Mg5CuZn4 [P4/mmm, No. 123], Zn_Mg^{×} defect (site 3 of 3), 40-site supercell
functional: r²SCAN
mean radial shift ⟨Δr⟩ of the defect's first neighbours (negative if inward): -0.088 Å
largest host-atom relaxation distance: 0.332 Å

MgHfNi2Bi2 [Fdd2, No. 43], Hf_Bi^{×} defect, 24-site supercell
functional: r²SCAN
mean radial shift ⟨Δr⟩ of the defect's first neighbours (negative if inward): -0.059 Å
largest host-atom relaxation distance: 0.139 Å

Sc4SnC2Se [P-6m2, No. 187], V_Sc^{×} defect (site 2 of 2), 32-site supercell
functional: r²SCAN
mean radial shift ⟨Δr⟩ of the defect's first neighbours (negative if inward): 0.153 Å
largest host-atom relaxation distance: 0.153 Å

Cd2Zn3S3Se2 [Imm2, No. 44], V_Cd^{×} defect (next to 4 S), 30-site supercell
functional: PBEsol
mean radial shift ⟨Δr⟩ of the defect's first neighbours (negative if inward): -0.108 Å
largest host-atom relaxation distance: 0.122 Å

PdNi2Ge4 [R-3m], neutral Ge vacancy (10-fold site), 28-atom cell
functional: r²SCAN
mean radial shift ⟨Δr⟩ of the defect's first neighbours (negative if inward): -0.022 Å
largest host-atom relaxation distance: 0.297 Å

TiCu3S4 [I-42m, No. 121], V_S^{×} defect, 32-site supercell
functional: r²SCAN
mean radial shift ⟨Δr⟩ of the defect's first neighbours (negative if inward): 0.594 Å
largest host-atom relaxation distance: 1.040 Å

Pt5GaP [P4/mmm], neutral Ga vacancy, 28-atom cell
functional: r²SCAN
mean radial shift ⟨Δr⟩ of the defect's first neighbours (negative if inward): -0.015 Å
largest host-atom relaxation distance: 0.029 Å

Ta4Ni3 [Cmmm, No. 65], Ni_Ta^{×} defect (14-fold site), 28-site supercell
functional: r²SCAN
mean radial shift ⟨Δr⟩ of the defect's first neighbours (negative if inward): -0.021 Å
largest host-atom relaxation distance: 0.176 Å

Al3NP2 [P6_3mc, No. 186], Al_P^{×} defect (site 2 of 2), 48-site supercell
functional: r²SCAN
mean radial shift ⟨Δr⟩ of the defect's first neighbours (negative if inward): 0.160 Å
largest host-atom relaxation distance: 0.267 Å

RbK3Na2As2 [P3m1, No. 156], Na_K^{×} defect (next to 4 As, 4 K and 3 Na), 32-site supercell
functional: r²SCAN
mean radial shift ⟨Δr⟩ of the defect's first neighbours (negative if inward): -0.068 Å
largest host-atom relaxation distance: 0.209 Å

HfIr2In [I4/mmm, No. 139], Ir_Hf^{×} defect, 32-site supercell
functional: r²SCAN
mean radial shift ⟨Δr⟩ of the defect's first neighbours (negative if inward): -0.048 Å
largest host-atom relaxation distance: 0.090 Å

Sc4TiAl3 [P4/mmm, No. 123], Ti_Al^{×} defect (site 1 of 3), 32-site supercell
functional: PBEsol
mean radial shift ⟨Δr⟩ of the defect's first neighbours (negative if inward): 0.007 Å
largest host-atom relaxation distance: 0.264 Å

W2Mo2P5As3 [Cm, No. 8], V_P^{×} defect (next to 2 Mo, 1 P and 2 W), 36-site supercell
functional: r²SCAN
mean radial shift ⟨Δr⟩ of the defect's first neighbours (negative if inward): 0.063 Å
largest host-atom relaxation distance: 0.189 Å

Mg2RhAu4 [I4/mmm, No. 139], Rh_Au^{×} defect, 28-site supercell
functional: r²SCAN
mean radial shift ⟨Δr⟩ of the defect's first neighbours (negative if inward): -0.048 Å
largest host-atom relaxation distance: 0.079 Å

Mn2GeI6 [P-31m], neutral Mn vacancy, 27-atom cell
functional: r2SCAN+rVV10
remark: not the ground state
mean radial shift ⟨Δr⟩ of the defect's first neighbours (negative if inward): 0.051 Å
largest host-atom relaxation distance: 0.182 Å

Pb2CdSnTe4 [R3m, No. 160], V_Pb^{×} defect (site 1 of 2), 32-site supercell
functional: r²SCAN
mean radial shift ⟨Δr⟩ of the defect's first neighbours (negative if inward): -0.012 Å
largest host-atom relaxation distance: 0.379 Å

Sr5Ga2Al3Sn [P-6m2, No. 187], V_Al^{×} defect, 33-site supercell
functional: r²SCAN
mean radial shift ⟨Δr⟩ of the defect's first neighbours (negative if inward): 0.002 Å
largest host-atom relaxation distance: 0.263 Å

yttrium monoxide [R-3m, No. 166], V_Y^{×} defect (14-fold site), 28-site supercell
functional: r²SCAN
mean radial shift ⟨Δr⟩ of the defect's first neighbours (negative if inward): 0.214 Å
largest host-atom relaxation distance: 0.214 Å

BaYZn2Ge2 [P63/mmc], neutral Ba-on-Y antisite, 36-atom cell
functional: r²SCAN
mean radial shift ⟨Δr⟩ of the defect's first neighbours (negative if inward): 0.104 Å
largest host-atom relaxation distance: 0.153 Å

TlCuHfSe3 [Cmcm, No. 63], V_Tl^{×} defect, 36-site supercell
functional: r²SCAN
mean radial shift ⟨Δr⟩ of the defect's first neighbours (negative if inward): -0.021 Å
largest host-atom relaxation distance: 0.150 Å

rock-salt AgBr [Fm-3m], neutral Br vacancy, 32-atom cell
functional: r²SCAN
mean radial shift ⟨Δr⟩ of the defect's first neighbours (negative if inward): -0.830 Å
largest host-atom relaxation distance: 0.830 Å

CrAu3 [I4/mmm, No. 139], Au_Cr^{×} defect, 32-site supercell
functional: PBEsol
mean radial shift ⟨Δr⟩ of the defect's first neighbours (negative if inward): 0.025 Å
largest host-atom relaxation distance: 0.043 Å

Pb4SSeTe2 [P2/m, No. 10], V_Pb^{×} defect (next to 2 S, 1 Se and 3 Te), 32-site supercell
functional: r²SCAN
mean radial shift ⟨Δr⟩ of the defect's first neighbours (negative if inward): 0.117 Å
largest host-atom relaxation distance: 0.353 Å

Co6Ni3Cu [Amm2, No. 38], V_Co^{×} defect (next to 7 Co, 1 Cu and 4 Ni), 30-site supercell
functional: r²SCAN
mean radial shift ⟨Δr⟩ of the defect's first neighbours (negative if inward): -0.025 Å
largest host-atom relaxation distance: 0.068 Å

Ta2WGe3Si3 [C2], neutral Si-on-Ge antisite (14-fold site), 27-atom cell
functional: r²SCAN
mean radial shift ⟨Δr⟩ of the defect's first neighbours (negative if inward): -0.017 Å
largest host-atom relaxation distance: 0.038 Å

Mg3CdZn4O8 [P3m1, No. 156], V_Mg^{×} defect (site 1 of 3), 48-site supercell
functional: r²SCAN
mean radial shift ⟨Δr⟩ of the defect's first neighbours (negative if inward): 0.391 Å
largest host-atom relaxation distance: 0.573 Å

Ba6RhPd [C2/m, No. 12], V_Pd^{×} defect, 32-site supercell
functional: r²SCAN
mean radial shift ⟨Δr⟩ of the defect's first neighbours (negative if inward): 0.082 Å
largest host-atom relaxation distance: 0.135 Å

TiVO3 [R32, No. 155], Vac_O^{×} defect (site 2 of 2), 40-site supercell
functional: r²SCAN
mean radial shift ⟨Δr⟩ of the defect's first neighbours (negative if inward): -0.022 Å
largest host-atom relaxation distance: 0.087 Å

K2SnSe3 [P-1, No. 2], Se_Sn^{×} defect, 36-site supercell
functional: HSE06
mean radial shift ⟨Δr⟩ of the defect's first neighbours (negative if inward): -0.010 Å
largest host-atom relaxation distance: 0.600 Å

Ta2V3W [R-3m, No. 166], Vac_V^{×} defect, 24-site supercell
functional: r²SCAN
mean radial shift ⟨Δr⟩ of the defect's first neighbours (negative if inward): -0.130 Å
largest host-atom relaxation distance: 0.170 Å

In6AsSb5 [P4mm, No. 99], V_Sb^{×} defect (site 1 of 5), 24-site supercell
functional: PBEsol
mean radial shift ⟨Δr⟩ of the defect's first neighbours (negative if inward): -0.104 Å
largest host-atom relaxation distance: 0.299 Å

Ti3Ag4 [I4/mmm, No. 139], V_Ti^{×} defect (next to 6 Ag and 8 Ti), 35-site supercell
functional: r²SCAN
remark: doubtful
mean radial shift ⟨Δr⟩ of the defect's first neighbours (negative if inward): -0.037 Å
largest host-atom relaxation distance: 0.231 Å